First-principles data

Sc₃In₃SnGe₂Al₃ (P-1) by r²SCAN → mean nearest-neighbour (NN) distance of germanium for a coordination number of 12 3.043 Å
Sr₆SiGeO₂ (Imm2) by HSE → mean nearest-neighbour (NN) distance of germanium for a coordination number of 12 3.575 Å
Ti₂Rh₄SiGe (Cmmm) by r²SCAN → mean nearest-neighbour (NN) distance of germanium for a coordination number of 12 2.707 Å